First-principles data

Q: What does r2SCAN+rVV10 give for a surface Al atom (bonded to 3 O and Cl; 2.1 Å below the surface's top heavy atom; one of 7 alike) of chlorinated α-Al2O3(0001), with 5.1 terminal Cl and 5.1 bridging OH per nm²?
A: The shortest bond length Al-O is 1.74 Å, the longest bond length Al-O is 1.84 Å and the bond length Al-Cl is 2.09 Å.

Q: What does r2SCAN+rVV10 give for an Al atom (bonded to 3 O, and to O of the surface) of intact adsorbed Al(OMe)3 on α-cristobalite SiO₂ (101) with silanol number α_OH = 4.9 nm⁻² (single silanols) (surface coverage 0.61 nm⁻²)?
A: The shortest bond length Al-O is 1.69 Å, the longest bond length Al-O is 1.73 Å, the bond length Al-O (to the surface) is 1.93 Å and the height above the adsorbate-free surface's top heavy atom is 1.6 Å.